DFT results

Within hybrid DFT (HSE06), an N vacancy with added 2 H near the interface of Si3N4 on the polar faces of GaN (5.1 Å into the amorphous Si3N4 from interface 1, the Ga face, (0001), of GaN against Si3N4) (remark: one site in one model; shallow levels aren't counted; the passivant doesn't stay bonded at the defect; includes a wider rearrangement of the stack) is found to have a most stable defect charge state with the Fermi energy at the valence-band maximum of GaN of 3 e and a q (E_F at GaN CBM) of 1 e.